HSE06 hybrid DFT run on InAl3As4 (P-43m), interstitial W, an ordered alloy finished: shortest W–Al bond length, q = +3 = 2.71 angstrom, shortest W–Al bond length, q = +2 = 2.59 angstrom, shortest W–Al bond length, q = +1 = 2.58 angstrom, shortest W–Al bond length, q = 0 = 2.56 angstrom